Ta-Al-W compound Ta4AlW5 (#123), biaxial ε∥ = +0.5%, (001) plane | r2SCAN meta-GGA | relative change in the (001) interplanar spacing -0.440 %
beta-MgAgSb, biaxial ε∥ = +1.5%, (100) plane | CHGNet 0.3.0 (machine-learned potential) | minimum optical phonon frequency ω_min at the Γ point (imaginary modes negative) 39.63 cm⁻¹
MgZnO2 (magnesium zinc oxide) (#186) | vdW-DF-C09 | volume per atom 12.0 Å^3/atom
Ca6Al2N (calcium aluminum nitride) (#12) | HSE06 hybrid DFT | theoretical energy gap 0.00 eV
Ba2SiS4 (P21/m) | r2SCAN+SOC | E_f -1.92 eV per atom
RbZn2AlS4 (rubidium zinc aluminum sulfide) (#121) | DFT (PBEsol) | bulk modulus 49 GPa
As2 Ga4 In1 Sb3 (#44), biaxial ε∥ = +1%, (001) plane | r2SCAN meta-GGA (remark: doubtful: the gap is so narrow that the bands may be crossed or inverted) | theoretical energy gap 0.10 eV
W-Ru-Al compound W2Ru3Al3 (#187) | PET-OMat-S (machine-learned potential) | minimum optical phonon frequency ω_min at the Γ point (imaginary modes negative) 69.12 cm⁻¹
Ca3PbF8 (calcium lead fluoride) (#221) | PET-MAD-S 1.6 (machine-learned potential) | E_f -3.83 eV per atom
LuHf2NbO8 (lutetium hafnium niobium oxide) (#82) | r2SCAN meta-GGA | mh* (harmonic average over directions) 2.017 m_e
As1 Au2 Cs3 K1 P1 (#6), biaxial ε∥ = -2%, (001) plane | r2SCAN meta-GGA | energy difference ΔE with respect to the unstrained lattice 1.638 meV/atom | average in-plane stress (tensile positive) -0.390 GPa
HfPdGe (P63mc) | DFT (PBEsol) | elastic stiffness c33 204.5 GPa | elastic stiffness c44 72.80 GPa | direction-averaged Drude plasma frequency 2.372 eV | ωp (basal plane) 2.570 eV | ωp ∥ c 1.916 eV | product of resistivity and electron mean free path, averaged over directions 37.44 10⁻¹⁶ Ω m²
GaAl2As3 (gallium aluminum arsenide) (#119), under uniaxial strain of +2% in the [001] direction, other dimensions fixed | DFT (PBEsol) | theoretical minimum direct band gap 1.097 eV
HfWZr2C4 (hafnium tungsten zirconium carbide) (#47) | PET-OMat-S (machine-learned potential) | volume per atom 12.1 Å^3/atom
Hg1 In1 P1 Te1 (#160), biaxial ε∥ = -1.5%, (10-10) plane | HSE12s (remark: doubtful) | theoretical energy gap 0.20 eV
Al5 N2 P2 Sb1 (#8) | DFT-LDA (remark: doubtful: it includes the strain energy of another functional's geometry) | E_f -0.71 eV per atom
FeCoAl2 (Fm-3m), at 5 GPa | PET-OMAD-S (machine-learned potential) | Hill-averaged shear modulus GH 126.2 GPa | aggregate Young's modulus Y (VRH) 314.3 GPa | elastic stiffness c11 326.9 GPa | elastic stiffness c12 145.5 GPa | elastic stiffness c44 157.4 GPa | Poisson's ratio νH in the Hill approximation 0.246
PbSi3 (lead silicide) (#115) | r2SCAN meta-GGA (remark: metallic, and in good metals electrons carry most of the heat; the lattice part leaves out scattering by electrons, so may be too high) | minimum optical phonon frequency ω_min at the Γ point (imaginary modes negative) 85.62 cm⁻¹ | direction-averaged lattice contribution to the thermal conductivity at 300 K 40.22 W/m-K | κL (⊥ c, 300 K) 45.19 W/m-K | average lattice thermal conductivity of the isotopically pure crystal at 300 K 41.54 W/m-K
Co1 Ge2 Si2 Zr1 (#160) | DFT (PBEsol) | volume per atom 16.1 Å^3/atom
Ba2 O1 Te1 (#129) | r2SCAN meta-GGA | minimum optical phonon frequency ω_min at the Γ point (imaginary modes negative) 36.55 cm⁻¹ | direction-averaged lattice contribution to the thermal conductivity at 300 K 2.691 W/m-K | κL (⊥ c, 300 K) 3.276 W/m-K | κL along the c axis at 300 K 1.521 W/m-K | average lattice thermal conductivity of the isotopically pure crystal at 300 K 2.717 W/m-K
NiPtF6 (R-3) | PBEsol+SOC | magnetic moment 0.25 μ_B/atom [experiment: saturation moment per atom = 0.136 μB (LiSbF6 type, 4.2 K, magnetization vs 1/H)]
Mg-Nb-Zn-Ni compound MgNbZnNi (#216) | HSEsol | mean density of states in a window of roughly ±0.2 eV centred on EF 0.495 states/eV per atom | mean magnitude of the group velocity on the Fermi surface 4.262 10⁵ m/s
As3 B7 P2 Sb2 (#160) | DFT (PBEsol) | volume per atom 14.2 Å^3/atom
CsNa5Bi2 (P3m1) | DFT (PBEsol) | E_f -0.37 eV per atom
Cd5Se3Te2 (R3m), +1.5% uniaxial strain along [0001], other dimensions held | MACE-MPA-0 (machine-learned potential) (remark: without LO-TO splitting) | highest optical phonon frequency at Γ 174 cm⁻¹
Ni-Cu-Sn compound NiCuSn (#139), with the lattice vectors of AgCuSn | LDA (VWN) | mean density of states in a window of roughly ±0.2 eV centred on EF 0.703 states/eV per atom
HfRuIBr5 (Cm) | HSE06+D3 (remark: doubtful: the cell and its end members may not have kept one structure) | enthalpy of mixing ΔH_mix from the P-31m end members HfRuI6 and HfRuBr6 2.161 meV/atom
La-Ti-Ir compound LaTi2Ir2 (#139) | DFT (PBEsol) | volume per atom 19.5 Å^3/atom
ZrNbMoRu (F-43m) | DFT (PBEsol) | elastic stiffness c44 67.91 GPa | direction-averaged Drude plasma frequency 5.665 eV | product of resistivity and electron mean free path, averaged over directions 8.195 10⁻¹⁶ Ω m² | Poisson's ratio νH in the Hill approximation 0.318 | longitudinal wave velocity of the polycrystalline aggregate 5.865 km/s | transverse wave speed cT in a polycrystalline solid 3.030 km/s
Li2ThGeSe2S2 (P2/m) | DFT (PBEsol) | transverse wave speed cT in a polycrystalline solid 2.193 km/s | θD^el 261.1 K
O2 Sc4 Se1 Sn1 (#187) | MACE-MPA-0 (machine-learned potential) | bulk modulus 97 GPa
beta-ZrSi | DFT (PBEsol) | electron-phonon resistivity at 300 K 11.9 uOhm cm [experiment: ZrSi (phase not stated): resistivity = 49 μΩ cm (298 K)]